Computed values

* Sn2NbS6, Sb-for-Sn substitution (Sb_Sn) in a sheet, site fraction 1/8: r2SCAN-L work function 6.01 eV
* In3Pd4 (R-3), Pb-for-In substitution (Pb_In), site fraction 1/12: r2SCAN+SOC (remark: doubtful: it includes the strain energy of another functional's geometry) substitution energy 0.97 eV
* A15 IrV3 (Pm-3n), Pt-for-vanadium substitution (Pt_V), site fraction 1/24: r2SCAN+SOC substitution energy 0.34 eV
* AlSiO3, (10-10)-oriented film, roughly 8 angstroms thick, using the ordered phase's crystallographic axes: N12-SX calculated band gap 5.16 eV
* IrB (P63/mmc), neutral missing Ir atom (v_Ir), supercell of 32 atoms: TASK density of states within about 0.4 eV of the Fermi level 0.176 states/eV per atom
* WHf3C4 (C2/m), (010) facet, thickness t = 6.4 Å: HSE06 hybrid DFT (remark: doubtful: it includes the strain energy of another functional's geometry) surface energy 3.37 J/m²
* Cu8Ge (I4/mmm): HSE06 hybrid DFT density of states within about 0.4 eV of the Fermi level 0.238 states/eV per atom
* Nb2Ta2C3 (R-3m): optB88-vdW (remark: doubtful: it includes the strain energy of another functional's geometry) formation energy -0.65 eV per atom